DFT results

Q: What does DFT (PBEsol) give for Na7LiB4O10 (P1) (+1% biaxial strain in the (001) plane)?
A: The calculated Eg is 3.6 eV.

Task: estimate the DFT (PBEsol) result for PtNi3Al4 (Pm) (+3% uniaxial strain along [010]).
Answer: maximum first-shell Al–neighbour separation r_max 2.957 angstrom and mean transverse normal strain -0.851 %

Task: estimate the DFT (PBEsol) result for TiWRuPt (P4mm).
Answer: calculated Eg 0.0 eV

Q: What does DFT (PBEsol) give for In2GaAl2As5 (R3m) (with the lattice vectors of In2GaAl2P5)?
A: The average nearest-neighbor distance ⟨dNN⟩ is 2.400 angstrom and the avg. NN distance at the As site (4 neighbors) is 2.439 angstrom.

Q: What does DFT (PBE) give for TiIrCo2Si4 (Pm) (at p = 16 GPa)?
A: The calculated Eg is 0.0 eV.

Task: estimate the r²SCAN+rVV10 result for Pb3TiZr2O9 (Cmmm) (at p = 3 GPa).
Answer: calculated Eg 2.9 eV

Q: What does HSE06@PBE give for SnSiO4 (Cmmm)?
A: The calculated Eg is 4.0 eV.

Task: estimate the DFT (r2SCAN) result for Pt5InAs (P4/mmm).
Answer: formation enthalpy -0.4 eV atom⁻¹

Task: estimate the DFT (PBEsol) result for TiVO4 (I-4m2) (initially of Imm2 symmetry).
Answer: net spin moment 0.1 μ_B/atom

Q: What does PBE+D3(BJ) give for NiNb2S5 (Cmcm)?
A: The density of states within about 0.4 eV of the Fermi energy is 0.281 states/eV per atom.

Q: What does DFT (PBE) give for rhombohedral BaTiO3 (at p = 4 GPa)?
A: The ρ is 5.939 g/cm^3, the average nearest-neighbor distance ⟨dNN⟩ is 2.065 angstrom and the shortest interatomic distance involving Ti is 1.885 angstrom.
Experiment gives BaTiO3 (P4mm) at ambient pressure a density of 6.017 g/cm³.

Q: What does DFT (PBEsol) give for InGa2N3 (P3m1) (-1% (0001) biaxial strain)?
A: The calculated minimum vertical band gap is 0.430 eV.

Q: What does PBE0@PBE give for WMoO6 (P21/c)?
A: The calculated minimum vertical band gap is 2.360 eV.

Q: What does PET-MAD-S 1.6 (machine-learned potential) give for Ta4VCN4 (Cm)?
A: The formation enthalpy is -1.2 eV atom⁻¹.

Task: estimate the GW (G0W0@LDA) result for TiSiO4 (Cmmm).
Answer: calculated Eg 2.9 eV

Task: estimate the HSE06@PBE result for a 2D sheet of GaSbSe3 (remark: doubtful).
Answer: electron affinity (EA) 4.3 eV

Task: estimate the MACE-MPA-0 (machine-learned potential) result for Mn3GaN (P4/mmm) (+3% biaxial strain in the (001) plane, other dimensions held) (remark: not the ground state).
Answer: strain energy per atom 17.58 meV per atom and average in-plane stress (tensile positive) 7.970 GPa

Q: What does PBE+D3(BJ) give for ZrSnS2Se2 (P2/m)?
A: The length of lattice vector a is 5.895 angstrom, the length of lattice vector b is 3.697 angstrom, the lattice parameter c is 6.483 angstrom, the ρ is 5.080 g/cm^3, the average nearest-neighbor distance ⟨dNN⟩ is 2.619 angstrom and the lattice angle β of the conventional cell is 91.85 degrees.

Task: estimate the PET-OMat-S (machine-learned potential) result for BaMn2SnO6 (P4/mmm).
Answer: K0 141 GPa

Q: What does DFT-LDA give for GaGeSiO6 (P2) (+1.5% (010) biaxial strain)?
A: The maximum first-shell Si–neighbour separation r_max is 1.616 angstrom and the ε⊥ (normal to the (010) plane) is -2.186 %.

Task: estimate the RPBE result for CdMnO3 (I4/mcm) (remark: doubtful: it includes the strain energy of another functional's geometry).
Answer: formation enthalpy -1.3 eV atom⁻¹

Task: estimate the GW (G0W0@PBE) result for Mg2Pb (Fm-3m) (at p = 1.5 GPa).
Answer: calculated Eg 0.2 eV

Q: What does r²SCAN+rVV10 give for TlBiMo2O6 (Pmm2)?
A: The volume is 13 Å3/atom.

Q: What does hybrid DFT (HSE06) give for a 2D sheet of AlBCO?
A: The calculated Eg is 2.4 eV.